First-principles data

formula; symmetry; theory; conduction-band effective mass [m_0]
Cs4MnAs2Cl12; R-3m; r²SCAN+U+rVV10; 0.71
AgMn(IO3)4; P-1; r²SCAN+rVV10; 50.00
NaSc3H14P8O24; P-1; DFT-r2SCAN; 38.00
Y6C3SeS2; C2/m; DFT-r2SCAN; 0.19
TaCoSr4O8; Cmmm; r²SCAN+U; 0.72
GeAtBr; P3m1; r²SCAN+rVV10; 0.26
NpPbLi2Cl8; P-1; r²SCAN+rVV10; 43.00
Co3O7P; R3m; r²SCAN+U; 25.00
Cs2Zr7CCl18; R-3; r²SCAN+rVV10; 22.00
TlSbO2; C2/c; r²SCAN+rVV10; 0.37
TmNaBr4; P2/m; r²SCAN+rVV10; 1.00
C16H21N3; Cc; r²SCAN+rVV10; 6.00
NaBrO2·3H2O; P-1; r²SCAN+rVV10; 1.50
C14H10N4O6; P2_1/c; r²SCAN+rVV10; 2.50
Li6NBr3; Ibca; DFT-r2SCAN; 0.41
Co2PoO3Cl2; P2_1/m; r²SCAN+U+rVV10; 7.00